DFT results

According to HSE, L12 Ag3Au (Pm-3m) has a lowest optical phonon frequency at Γ (imaginary shown as negative) of 96.22 1/cm.
According to MACE-MPA-0 (machine-learned potential), ZrAl2BaO6 (P-3m1) has a lowest optical phonon frequency at Γ (imaginary shown as negative) of 69.20 1/cm.
According to PET-MAD-S 1.6 (machine-learned potential), SnZnAg2Se3S (Cm) has a lowest optical phonon frequency at Γ (imaginary shown as negative) of 36.65 1/cm.
According to PET-OMAD-S (machine-learned potential), Zn4Hg2S3Se3 (P3m1) (under uniaxial strain of -2% in the [0001] direction) has a lowest optical phonon frequency at Γ (imaginary shown as negative) of 19.66 1/cm.
At the HSE level, SiO2 (Pna21) shows a lowest optical phonon frequency at Γ (imaginary shown as negative) of 92.04 1/cm.
According to rVV10, TaWMo2S8 (P3m1) (+1.5% biaxial strain in the (0001) plane) has a lowest optical phonon frequency at Γ (imaginary shown as negative) of 16.20 1/cm.
At the r²SCAN level, HfSn2GeN4 (Cm) (under uniaxial strain of +1% in the [010] direction) shows a lowest optical phonon frequency at Γ (imaginary shown as negative) of 85.21 1/cm, a mean electronic dielectric constant ε_∞ of 8.560 and a static refractive index n(0) averaged over directions of 2.926.
According to HSE, Bi2TeS (R3m) has a lowest optical phonon frequency at Γ (imaginary shown as negative) of -84.89 1/cm.
According to PET-MAD-S 1.6 (machine-learned potential), PdPt4La (F-43m) has a lowest optical phonon frequency at Γ (imaginary shown as negative) of 42.99 1/cm.
According to GGA-PBEsol, Y2ZrInO (P4/mmm) has a lowest optical phonon frequency at Γ (imaginary shown as negative) of 101.0 1/cm, a phonon contribution to the basal-plane electrical resistivity at 300 K of 42.80 μΩ cm, a phonon contribution to the c-axis resistivity at 300 K of 61.29 μΩ cm, an electron-phonon coupling parameter of 0.467 and an electron mean free path at 300 K of 4.538 nm.
At the PET-OMat-S (machine-learned potential) level, SrCsBr3 (Pnma) shows a lowest optical phonon frequency at Γ (imaginary shown as negative) of 14.86 1/cm.
According to r²SCAN, AgPd2W (P4/mmm) ((001) biaxial strain, ε_∥ = +1.5%, ε_⊥ = 0) has a lowest optical phonon frequency at Γ (imaginary shown as negative) of 82.62 1/cm.
According to PET-MAD-S 1.6 (machine-learned potential), Al3Rh2Ti (Pm) has a lowest optical phonon frequency at Γ (imaginary shown as negative) of 87.59 1/cm.
According to r²SCAN, CdLi2I4 (P-42m) (+1.2% (001) biaxial strain) has a lowest optical phonon frequency at Γ (imaginary shown as negative) of 39.99 1/cm, a mean electronic dielectric constant ε_∞ of 3.434, a static refractive index n(0) averaged over directions of 1.853 and a birefringence (n_e − n_o) of 0.001.
According to GGA-PBEsol, SnCoIn2 (P63/mmc) has a lowest optical phonon frequency at Γ (imaginary shown as negative) of 44.35 1/cm.
According to HSE, Al4P3As (P-4m2) ((001) biaxial strain, ε_∥ = +2%, ε_⊥ = 0) has a lowest optical phonon frequency at Γ (imaginary shown as negative) of 105.6 1/cm.